Calculated properties

[PBEsol+DMFT] O4TaV (P2/c): maximum PM-phase persistent d-shell moment = 1.944 μB, largest equal-time local magnetic moment of any d shell = 2.145 μB
[PBEsol+DMFT] Y2Mo2O7 (I41/amd): maximum PM-phase persistent d-shell moment = 1.640 μB, largest equal-time local magnetic moment of any d shell = 2.130 μB
[PBEsol+DMFT] Mn2NPY (Cmcm), Lu-for-Y substitution, sublattice concentration 1/6: maximum PM-phase persistent d-shell moment = 0.859 μB, largest equal-time local magnetic moment of any d shell = 2.143 μB
[PBEsol+DMFT] Mn3NbTi2 (P4/mmm), neutral Mn monovacancy (next to 8 Ti), 24-site supercell: maximum PM-phase persistent d-shell moment = 1.563 μB, largest equal-time local magnetic moment of any d shell = 2.473 μB
[PBEsol+DMFT] CoH2O2 (P-3m1), sheet, number of layers: 1: maximum PM-phase persistent d-shell moment = 2.872 μB, largest equal-time local magnetic moment of any d shell = 2.894 μB
[PBEsol+DMFT] AlAu (Pnma), Fe-for-Au substitution, dopant: Fe, 12.5%: maximum PM-phase persistent d-shell moment = 1.377 μB, largest equal-time local magnetic moment of any d shell = 1.986 μB
[PBEsol+DMFT] CuO6RuSr2 (I4/m): maximum PM-phase persistent d-shell moment = 1.646 μB, largest equal-time local magnetic moment of any d shell = 2.217 μB, mass enhancement factor = 2.836
[PBEsol+DMFT] GeRu2Sn (P4/mmm), neutral Ge monovacancy, 32-site supercell: maximum PM-phase persistent d-shell moment = 0.067 μB, largest equal-time local magnetic moment of any d shell = 1.445 μB
[PBEsol+DMFT] Cl6IrKNi (P312): maximum PM-phase persistent d-shell moment = 1.887 μB, largest equal-time local magnetic moment of any d shell = 1.919 μB
[PBEsol+DMFT] Co3Fe5Pd2 (C2/m): maximum PM-phase persistent d-shell moment = 2.590 μB, largest equal-time local magnetic moment of any d shell = 2.792 μB
[PBEsol+DMFT] O6RuSr2Ti (P4/mmm): maximum PM-phase persistent d-shell moment = 1.111 μB, largest equal-time local magnetic moment of any d shell = 1.809 μB, mass enhancement factor = 2.506
[PBEsol+DMFT] Fe2LaNP(100) (Cmcm), 3.7 Å slab: maximum PM-phase persistent d-shell moment = 0.725 μB, largest equal-time local magnetic moment of any d shell = 1.933 μB, mass enhancement factor = 1.749
[PBEsol+DMFT] Cl5Cs3Mn (I4/mcm): maximum PM-phase persistent d-shell moment = 4.838 μB, largest equal-time local magnetic moment of any d shell = 4.854 μB
[PBEsol+DMFT] TaPd3 (Pmmn), (100) surface, 4.5 Å film: maximum PM-phase persistent d-shell moment = 0.011 μB, largest equal-time local magnetic moment of any d shell = 0.774 μB, mass enhancement factor = 1.016
[PBEsol+DMFT] bcc Fe, substitutional Ta atom, dopant: Ta, 12.5%: maximum PM-phase persistent d-shell moment = 1.980 μB, largest equal-time local magnetic moment of any d shell = 2.428 μB
[PBEsol+DMFT] MoSn2 (I4/mcm), neutral Mo monovacancy, 24-site supercell: maximum PM-phase persistent d-shell moment = 0.249 μB, largest equal-time local magnetic moment of any d shell = 1.800 μB